Calculated properties

According to r2SCAN+rVV10, the reaction SiH3* → SiH3(g) (desorption of a radical) at a surface C atom on otherwise H-covered 2×1 surface of diamond(001) (with an H-terminated C neighbour, 1.01 nm² supercell) has a d_C-Si of the breaking bond, before rupture of 1.91 Å.